Calculated properties

Calculations on LaMg7Al5 (Imm2) with DFT (r2SCAN) yield a volume of 21 Å³/atom.